FeCoAl₂ in No. 225 | BEEF-vdW | cell volume per atom 11.7 A^3/atom